At the DFT-r2SCAN level, a sheet of ZrSeTe (remark: doubtful) shows an electron affinity χ of 5.19 eV.

According to DFT-PBE, a sheet of PbF4 has an electron affinity χ of 7.82 eV.

According to PBEsol+D3(BJ), a sheet of AgCl has an electron affinity χ of 4.87 eV.

According to HSE03, a two-dimensional crystal of Sb$_{2}$Te$_{3}$ (under an in-plane biaxial strain of +3%) has an electron affinity χ of 4.66 eV.